Calculated properties

- HfCrRuAl [F-43m], (110) surface, 6.6 Å film: mBEEF electron work function 4.41 eV